Q: What does optB88-vdW give for a Hg substitutional on In (Hg_In) in InAlB4N6 [P3m1] (1 in every 4 substituted) (remark: doubtful)?
A: The calculated widest band gap in the vicinity of the Fermi level is 0.211 eV.

Task: estimate the HISS result for a Mn substitutional on Cu (Mn_Cu) in LaCu2Zn2 [I4/mmm] (1 in every 10 substituted).
Answer: density of electronic states g(E) within roughly 0.4 eV on either side of the Fermi level 0.538 states/eV per atom, electron spin polarization in an energy window around E_F -4.80 %, cell spin magnetic moment 4.13 μ_B and largest local magnetic moment (spin contribution) 4.559 μ_B

Task: estimate the DFT (PBEsol) result for FePt2Ni8 [C2/m].
Answer: longitudinal wave speed c_L in a polycrystal 5.504 km/s, shear sound speed (polycrystalline) 2.857 km/s and Debye temperature from elastic constants 422.9 K

Q: What does DFT (r2SCAN) give for a thin (001)-oriented layer of CaPtH4 (≈10-Å-thick layer with the outermost H substituted by Cl, indices in the ordered crystal's lattice basis)?
A: The density of electronic states g(E) within roughly 0.2 eV on either side of the Fermi level is 0.255 states/eV per atom.

Q: What does DFT (PBEsol) give for a (110)-oriented MgZrZn2 surface [Fm-3m] (6.9-Å-thick slab)?
A: The work function is 4.5 eV.

Task: estimate the DFT (r2SCAN) result for a (010)-oriented Nb2C surface [Pnma] (9.2-Å-thick slab).
Answer: γ_surf 3.2 J m-2

Task: estimate the DFT (r2SCAN) result for a Fe substitutional on Cu (Fe_Cu) in Pd7Cu [Fm-3m] (1 in every 4 substituted) (remark: doubtful).
Answer: density of electronic states g(E) within roughly 0.4 eV on either side of the Fermi level 1.058 states/eV per atom and cell spin magnetic moment 14.52 μ_B

Q: What does DFT (r2SCAN) give for an O substitutional on As (O_As) (site 4 of 4) in Ga2Al2PAs3 [Cm] (1 in every 12 substituted)?
A: The lattice parameter along the a axis is 11.06 angstrom, the unit-cell parameter b is 7.834 angstrom, the c lattice constant is 9.786 angstrom, the average distance from the impurity site to the 4 nearest atoms is 2.235 angstrom and the volumetric strain based on volume per atom is -2.893 %.